First-principles data

compound & symmetry & case & theory & remark & ²⁷Al isotropic hyperfine coupling constant [MHz] & ²⁷Al anisotropic hyperfine constant b (A∥ = a + 2b) [MHz] \\
\hline
HfZrO4 & Pc & Al on Zr's site next to interstitial H, polar orthorhombic phase, Hf and Zr in alternate (001) planes, charge -1, spin 1/2, about C1 symmetry, nucleus: Al with 6 O at 1.88 to 2.04 Å, part of the defect, 3.91 Å from the atom with the most spin & r2SCAN on HSE06 geometries & this charge is never the stable one; the isotropic part lacks core polarization & 0.85 & 0.30 \\